DFT results

TASK gives galena (lead sulfide) (Fm$\bar{3}$m, no. 225) a direction-averaged hole mass m$_{h}$ (harmonic mean) of 0.155 m₀. When PbS (Fm-3m) is measured, the hole mass is 0.1 m_e (halite, density-of-states).
LDA (VWN) predicts that tetragonal SrPd$_{2}$P$_{2}$ (I4/mmm, no. 139) has a density of states N(E) averaged over approximately E$_{F}$ ± 0.2 eV of 0.367 states/eV per atom.